DFT results

Crystal, Space group, Case, Method, Remark, Result
Al8PAs5Sb2, Cm, "neutral As vacancy (site 4 of 5), 32-atom cell", hybrid DFT (HSE06), doubtful, total spin magnetic moment of the cell 0.500 μ_B; maximum site-projected spin moment 0.065 μ_B
Ta3V7Ge6, P-62m, "C substituting for Ge (next to 2 Ge, 2 Ta and 7 V), 1 in 12", vdW-DF2, -, density of states within about 0.4 eV of the Fermi energy 0.696 states/eV per atom
Cs4TlBi3, Pmm2, "neutral Bi vacancy (site 2 of 3), 32-atom cell, from the pure elements", hybrid DFT (HSE06), doubtful: it includes the strain energy of another functional's geometry, formation energy 1.72 eV
BeZnS2, Pmn21, "(110) surface, 9.7 Å film", rev-vdW-DF2+U, -, conduction band minimum below the vacuum level 3.94 eV
Ga4AlPSb4, R3m, "substitutional Cd on the Ga site (Cd_Ga) (site 3 of 4), substituted fraction x = 1/12", r²SCAN+SOC, -, density of states within about 0.4 eV of the Fermi energy 0.134 states/eV per atom
Ti5MoN6, I4/mmm, -, MACE-MPA-0 (machine-learned potential), -, mean atomic volume 11.7 Å³/atom
Pt4Cu3AgBi8, P-3m1, -, PET-MAD-S 1.6 (machine-learned potential), -, mean atomic volume 22.8 Å³/atom
Mn2Fe4GeGa, Amm2, -, hybrid DFT (HSE06), doubtful, heat of formation -0.07 eV atom⁻¹
Hf5Sn3, P6_3/mcm, "substitutional Zr on the Hf site (Zr_Hf) (8-fold site), substituted fraction x = 1/20", DFT-PBEsol, -, substitutional energy -0.26 eV
LaIrSiN, P4/nmm, "substitutional O on the N site (O_N), substituted fraction x = 1/8", v2-sregTM, -, density of states within about 0.4 eV of the Fermi energy 0.312 states/eV per atom
NpSb, Fm-3m, "(001) surface, 15.3 Å film", DFT-PBEsol, -, density of states within about 0.2 eV of the Fermi energy 4.237 states/eV per atom; spin polarization around the Fermi energy 96.28 %; maximum site-projected spin moment 3.645 μ_B
NiCo3Al4, Cmmm, -, DFT-PBEsol, -, density of states within about 0.4 eV of the Fermi energy 0.560 states/eV per atom
Ca2CrNbO6, P2_1/c, -, PET-OMat-S (machine-learned potential), not the ground state, GH 92.97 GPa; Hill Young's modulus EH 233.7 GPa; isotropic Poisson ratio (VRH) 0.257; longitudinal sound speed in the polycrystalline material 7.979 km s⁻¹; transverse sound velocity vt of the polycrystalline aggregate 4.566 km s⁻¹; Debye characteristic temperature from elastic data 660.5 K
Na2ThP2, P-3m1, -, r²SCAN-L, doubtful: it includes the strain energy of another functional's geometry, heat of formation -1.04 eV atom⁻¹
RhPt2(001) surface, I4_1/amd, film 17.4 angstroms in thickness, DFT (r2SCAN), -, workfunction 5.46 eV
HfCrAl4(001) surface, Pmma, film 6.6 angstroms in thickness, DFT-PBEsol, -, workfunction 4.40 eV
CaMg6La, P-6m2, "substitutional Ag on the Mg site (Ag_Mg) (site 1 of 2), substituted fraction x = 1/36", PET-MAD-S 1.6 (machine-learned potential), -, substitutional energy -0.24 eV
In2Al2AsSb3, Pm, "neutral In vacancy (V_In) (next to 4 Sb), 32-atom supercell, referenced to the pure elements", DFT (r2SCAN), -, formation energy 2.40 eV
NaAgF4, I4/mcm, "neutral Na vacancy (V_Na), 24-site supercell", DFT-PBEsol, "doubtful: the moment doesn't fit the electron count, so bands are partly filled on this k-mesh", total spin magnetic moment of the cell 0.846 μ_B; maximum site-projected spin moment 0.085 μ_B
Ba5Nb4O15, P-3m1, "substitutional Pd on the Nb site (Pd_Nb) (3-fold site), substituted fraction x = 1/4", TASK, -, total spin magnetic moment of the cell 1.008 μ_B; maximum site-projected spin moment 0.248 μ_B
Ga3Al3P4As2, Cm, "neutral Ga-on-As antisite defect (Ga_As) (site 2 of 2), 36-site supercell", DFT (LDA), doubtful, total spin magnetic moment of the cell 0.179 μ_B; maximum site-projected spin moment 0.059 μ_B
CaZrP2, R-3m, "substitutional Ti on the Zr site (Ti_Zr), substituted fraction x = 1/7", hybrid DFT (HSE06), doubtful: it includes the strain energy of another functional's geometry, substitutional energy 1.03 eV
Ba3LaO4, P-1, "substitutional Cl on the O site (Cl_O) (next to 4 Ba and 2 La), substituted fraction x = 1/16", DFT (r2SCAN), -, length of lattice vector a 3.854 angstrom; b lattice parameter 6.716 angstrom; lattice parameter c 6.738 angstrom; average distance from the dopant site to its 6 nearest neighbors 2.951 angstrom; volume change per atom 2.950 %
Ge6S3SeTe2, P1, "neutral S vacancy (V_S) (5-fold site), 24-atom supercell, referenced to the pure elements", WC, doubtful: it includes the strain energy of another functional's geometry, formation energy 2.46 eV
InAl3P2As2, P3m1, "neutral As vacancy (V_As) (next to 3 Al and 1 In), 72-site supercell", hybrid DFT (HSE06), doubtful, total spin magnetic moment of the cell 1 μ_B
Zr5InPb3, P63/mcm, "Mo substituting for Zr (7-fold site), 1 in 20", hybrid DFT (HSE06), -, substitutional energy 2.20 eV
Ga2PbBr6, R3, "neutral Pb-on-Ga antisite (site 1 of 2), 36-atom cell, from the pure elements", MACE-MPA-0+D3(BJ) (machine-learned potential), -, formation energy 0.34 eV
Fe2CoNi, R3m, "(11-20) surface, 4.9 Å film", DFT (r2SCAN), "doubtful: the cells may differ in a second way, such as a distortion that only some of them made, so their differences needn't come from the stated change", mean NN distance 2.378 angstrom; slab thickness between the outermost nuclei 3.867 angstrom; shortest interatomic distance d_min 2.310 angstrom
Sr2PtZn7, P-4m2, "neutral Zn vacancy (site 5 of 5), 30-atom cell, from the pure elements", hybrid DFT (HSE06), doubtful: it includes the strain energy of another functional's geometry, formation energy 0.26 eV
ordered Hg0.5Zn0.5O(10-10) surface, R-3m, film 5.5 angstroms in thickness, DFT-PBEsol, -, surface energy γ 0.56 J/m²
Hf2NiP(010) surface, P2_1/m, film 5.3 angstroms in thickness, DFT-PBEsol, -, workfunction 3.71 eV
L21 HoAg2In, -, "substitutional Mg on the In site (Mg_In), substituted fraction x = 1/8", MS0, doubtful, total spin magnetic moment of the cell 16.14 μ_B; maximum site-projected spin moment 3.898 μ_B